Calculated properties

Task: estimate the DFT (LDA) result for hexagonal Au1 Ga1 Se2 (space group P-6m2).
Answer: DOS within ~0.4 eV of EF 0.583 states/eV per atom

Task: estimate the DFT-PBEsol result for an atomically thin sheet of Br1 P1 Zn2 (-1.5% uniaxial strain along a shortest lattice vector).
Answer: strain energy 1.470 meV/atom and 2D uniaxial stress σ (positive in tension) -0.834 N/m